DFT results

## SiO2/Si0.75Ge0.25(001) strained to Si, Si dangling bond (backed by two Si and one Ge, a centre of the Pb family) with added Cl near the interface, Si0.75Ge0.25 side of interface 1, d = 0.9 Å
HSE06 results
remark: one site in one model; the site was built around H, so may be tight; a lower structure may be missing; not checked against measurements
binding energy with respect to atomic Cl (positive = exothermic binding), q = 0 → 0: 3.81 eV
energy released on binding a free Cl atom when EF lies at the top of the Si0.75Ge0.25 valence band: 3.81 eV
Cl removal energy referenced to the free atom at EF = (Ec + Ev)/2 of Si0.75Ge0.25 (positive if bound): 3.81 eV
Cl binding energy relative to the gas-phase atom (positive when bound, electron chemical potential at the Si0.75Ge0.25 CBM): 3.46 eV

## Ge dangling bond (backed by two O and one Ge) with added Cl near the interface of GeO2 on Ge(001) (model 2), at a depth of 1.2 Å in amorphous GeO2 from interface 1
HISS results
remark: one site in one model; the site was built around H, so may be tight; a lower structure may be missing; not checked against measurements
binding energy with respect to atomic Cl (positive = exothermic binding), q = 0 → 0: 3.40 eV
binding energy relative to an isolated Cl atom with the Fermi level at the Ge valence band maximum (positive = bound): 2.65 eV
chlorine binding energy referenced to the free atom for a Fermi level in the middle of the germanium band gap (positive when bound): 3.11 eV
binding energy Eb with respect to a free Cl atom (EF at the Ge CBM, Eb > 0 if bound): 3.13 eV

## N vacancy with added Cl near the Si2N2O/Si(001) interface, located in Si, interface 1 at a distance of 0.2 Å
HSE06 results
remark: one site in one model; the defect moves or rebonds away from this site; not checked against measurements
binding energy with respect to atomic Cl (positive = exothermic binding), q = +1 → +1: 1.98 eV
binding energy relative to an isolated Cl atom with the Fermi level at the Si valence band maximum (positive = bound): 2.24 eV
chlorine binding energy referenced to the free atom for a Fermi level in the middle of the silicon band gap (positive when bound): 1.98 eV

## an O vacancy with added Cl near the interface of monoclinic HfO2(001) on amorphous SiO2, 0.7 Å into the monoclinic HfO2 from interface 1
r²SCAN results
remark: one site in one model; the defect moves or rebonds away from this site; not checked against measurements
binding energy with respect to atomic Cl (positive = exothermic binding), q = +1 → +1: 3.07 eV
binding energy (positive if bound) relative to a free Cl atom (Fermi level at the VBM of monoclinic HfO2): -0.06 eV
binding energy (positive if bound) relative to a free Cl atom (Fermi level at mid-gap of monoclinic HfO2): 2.23 eV